formula, symmetry, system, theory, density of states within about 0.4 eV of the Fermi level [states/eV per atom]
Al₅GeIn₆P₁₀Sb₂, #8, well-separated dopants, r2SCAN+SOC, 0.110
AuCa₄Mg, #216, "Ag substituting for Mg, sublattice concentration 1/4", r2SCAN+SOC, 0.828